Simulation summary

orthorhombic Mn3Fe (No. 47) was studied in r²SCAN, where its reflectance at 450 nm equals 52 %, its reflectance at 550 nm equals 52 %, its reflectance at 633 nm equals 54 % and its reflectance at 650 nm equals 55 %.